Computed values

With ωB97M-V//ωB97X-D3(BJ), we obtain for gaseous TaOF (name: fluorooxotantalum) (remark: spin-contaminated) a Ta 6s share of the orbital emptied by vertical ionization of 56 %, a Ta 5d share of the orbital emptied by vertical ionization of 34 %, a share of the orbital emptied by vertical ionization that lies outside the free atoms' occupied shells of 7 % and a root-mean-square radius of the orbital emptied by vertical ionization of 1.6 Å.
With ωB97M-V//ωB97X-D3(BJ), we obtain for gaseous TaCl(OMe) (name: chloro(methoxo)tantalum) (remark: a ground state's spin is unsure; spin-contaminated) a Ta 6s share of the orbital emptied by vertical ionization of 58 %, a Ta 5d share of the orbital emptied by vertical ionization of 40 % and a root-mean-square radius of the orbital emptied by vertical ionization of 1.7 Å.